According to an independent-particle absorption spectrum (r2SCAN+rVV10, shifted to HSE06's gap), CsAg$_3$Te$_2$ [C2/m, #12] has a Δn(589 nm) of 0.400, a 589 nm refractive index of 3.17 and a computed optical absorption edge minus bandgap of 0.25 eV.
According to DFT (r2SCAN), KNaAg$_2$Cl$_4$ [Cmmm, #65] has a magnetic moment of 0.00 μB/atom.
At the DFT (r2SCAN) level, LiAl$_7$Si$_2$N$_{10}$ [P2$_1$, #4] shows a vertical energy spacing from the valence band edge to the next band below of 0.00 eV, a smallest vertical gap to the next band up among states near the conduction band edge of 0.97 eV, a smallest separation ΔE$_{min}$ to the next band for near-edge hole states of 0.00 eV, a magnitude of the exchange splitting of the conduction band edge of 0.00 eV and a splitting between the spin-up and spin-down valence band maxima of 0.00 eV.
According to r2SCAN+rVV10, HgZn$_3$O$_4$ [I$\bar{4}$m2, #119] has a mean atomic volume of 13.8 Å³/atom.
In the lab, KIO3 (P1) shows a formation enthalpy of -501.4 kJ/mol (298 K). According to DFT (r2SCAN), KIO$_3$ [Pna2$_1$, #33] has a heat of formation of -0.99 eV atom⁻¹.
At the DFT (r2SCAN) level, Ca2Au3Bi [Pmm2] shows a crystallographic density D$_x$ of 10.05 g/cm3, an energy above the convex hull of competing phases of 58 meV atom⁻¹, an E$_{coh}$ of 3.52 eV atom⁻¹ and a N(E$_F$) of 0.34 per eV per atom.
According to r2SCAN+rVV10, Ba2AgO2I2 [I4/mmm] has a mean atomic volume of 26.1 Å³/atom.
According to DFT (r2SCAN), AgBe3AlS5 [P31m, No. 157] has a crystallographic density D$_x$ of 3.31 g/cm3, an energy above the convex hull of competing phases of 34 meV atom⁻¹ and an E$_{coh}$ of 4.33 eV atom⁻¹.
When Zn2P2O7 (α, C2/c) is measured, the density is 4.1 g/cm³ (directly measured density). At the hybrid DFT (HSE06) level, thortveitite-type Zn$_2$P$_2$O$_7$ shows a computed direct band gap of 6.46 eV, a crystallographic density D$_x$ of 4.23 g/cm3 and an energy above the convex hull of competing phases of 28 meV atom⁻¹.
According to hybrid DFT (HSE06), Li$_3$CoF$_5$ [P2$_1$, #4] has a computed direct band gap of 5.12 eV and a crystallographic density D$_x$ of 3.41 g/cm3.
According to an independent-particle absorption spectrum (r2SCAN, shifted to HSE06's gap), NaHg$_2$InO$_4$ [C2/m, #12] (gap: HSE06, wavelength: 589, thickness: 500) has a computed optical absorption edge minus bandgap of 0.50 eV, a 589 nm refractive index of 2.17 and a Δn(589 nm) of 0.396.
At the DFT (r2SCAN) level, Ni$_2$InSb [Pmma, #51] shows a magnetic moment of 0.00 μB/atom.
According to DFT-PBEsol, Li2CaMg2Cd5 [P4/mmm] has a mean atomic volume of 20.4 Å³/atom.
According to hybrid DFT (HSE06), RbNbMoO6 [R3m] has a computed direct band gap of 3.43 eV.
According to DFT (r2SCAN), NaLaSe$_2$ [R$\bar{3}$m, #166] has a magnetic moment of 0.00 μB/atom.
At the DFT (r2SCAN) level, Cd$_2$ScTaO$_6$ [P2$_1$/c, #14] shows a crystallographic density D$_x$ of 7.59 g/cm3, an energy above the convex hull of competing phases of -4 meV atom⁻¹ and an E$_{coh}$ of 5.71 eV atom⁻¹.
At the DFT (r2SCAN) level, K$_2$Mg$_8$Cd$_9$ [R$\bar{3}$m, #166] shows a mean atomic volume of 24.3 Å³/atom.
At the hybrid DFT (HSE06) level, Li$_2$WO$_4$ [P2/c, #13] shows a computed direct band gap of 4.96 eV.
According to LDA against the same mixture, Zr$_3$Cu$_3$Sb$_4$ [I$\bar{4}$3d, #220] (compare: mixture) has an energy above the competing phase assemblage in the local-density approximation of 183 meV atom⁻¹.
According to DFT-PBE, SrAcSn$_2$O$_6$ [Imm2, #44] has a mean atomic volume of 14.9 Å³/atom.
At the DFT (r2SCAN) level, CsRb$_2$VO$_4$ [I$\bar{4}$2m, #121] shows a mean atomic volume of 21.8 Å³/atom.
According to DFT (r2SCAN), NaTiNi$_2$ [Fm$\bar{3}$m, #225] has a heat of formation of 0.28 eV atom⁻¹.
According to optB86b-vdW, Rb$_3$BrF [P3m1, #156] has a mean atomic volume of 39.2 Å³/atom.
According to isotropic Eliashberg theory in PBEsol, Hf2PS [P-6m2] has a superconducting transition temperature from isotropic Eliashberg theory of 0.9 K.
According to r2SCAN+rVV10, In$_4$I$_3$Cl [Pm, #6] has a mean atomic volume of 34.3 Å³/atom.
According to DFT (r2SCAN), Zr3In2Pb3C2 [R-3m] has a crystallographic density D$_x$ of 8.91 g/cm3, an energy above the convex hull of competing phases of 39 meV atom⁻¹, an E$_{coh}$ of 5.07 eV atom⁻¹ and a N(E$_F$) of 0.35 per eV per atom.
According to PBEsol, quasi-harmonic to first order, Zr$_5$Ir$_3$H [P6$_3$/mcm, #193] has a mean linear thermal expansivity at 300 K calculated with the PBEsol functional of 9.5 ppm/°C, an average α$_L$ (PBEsol, 300–1000 K) of 10.3 ppm/°C, a GGA-PBEsol mean Grüneisen coefficient at 300 K of 2.16 and a PBEsol thermal pressure coefficient at 300 K of 4.91 MPa/K.
At the r2SCAN+rVV10 level, NbO$_2$F [Cc, #9] shows a mean atomic volume of 13.7 Å³/atom.
At the anisotropic Eliashberg theory in PBEsol level, Au$_2$TlBi [P$\bar{6}$m2, #187] shows a superconducting critical temperature T$_c$ (anisotropic Migdal–Eliashberg) of 0.7 K.
According to DFT (r2SCAN), Rb$_6$Cd$_8$O$_{11}$ [P2$_1$/c, #14] has a crystallographic density D$_x$ of 5.57 g/cm3, an energy above the convex hull of competing phases of 6 meV atom⁻¹ and an E$_{coh}$ of 3.02 eV atom⁻¹.
In experiments on SbI3 (R-3), the cohesive energy is 1.73 eV per atom (heats of formation). In experiments on SbI3 (rhombohedral, R-3), the density is 4.92 g/cm³ (298 K). At the r2SCAN+rVV10 level, SbI3 [R3c] shows a crystallographic density D$_x$ of 4.93 g/cm3 and an E$_{coh}$ of 2.10 eV atom⁻¹.
At the hybrid DFT (HSE06) level, KCdPS4 [I-4] shows a computed direct band gap of 3.18 eV.